DFT results

In2AlGaPAs3 [Cm]; HSE06; highest zone-centre vibration of the computed cell 388.9 cm⁻¹; energy of mixing from In2Al2PAs3 and In2Ga2PAs3 in the Fmm2 structure 0.930 meV/atom
chalcopyrite CuInS2 [I-42d]; PET-OMat-S (machine-learned potential); highest zone-centre vibration of the computed cell 301.4 cm⁻¹